Calculated properties

formula  space group  method  elastic stiffness coefficient c44 [GPa]  VRH Poisson's ratio  polycrystalline P-wave velocity [km/s]  polycrystalline transverse sound velocity [km/s]  θ_D from the mean sound velocity [K]
YScInN₃ (yttrium scandium indium nitride)  #156  SevenNet-l3i5 (machine-learned potential)  78.32  0.289  6.979  3.804  535.3
Mg₂Zn₃O₅ (magnesium zinc oxide)  #160  SevenNet-0 (machine-learned potential)  35.60  0.348  6.388  3.084  446.3